Li2HfBr6 in C2/m, No. 12 by r2SCAN+rVV10, averaged at 300 K -> average hole effective mass 1.64 m_0
MnSbTe2I in P3m1, No. 156 by r2SCAN+rVV10 -> conduction-band effective mass 0.34 m_0
LuAlF6 in P21/c by r2SCAN, of the electrons alone, at long wavelengths -> refractive index 1.401, n_max − n_min 0.001
Cd3Zn2(PO4)2 in P2_1/c, No. 14 by r2SCAN+rVV10 -> atomic volume 14.6 Å³/atom